Calculated properties

KPbBr₃ (potassium lead tribromide) (Pm3̄m), at 2 GPa by GW (G₀W₀@LDA) → calculated band gap 2.35 eV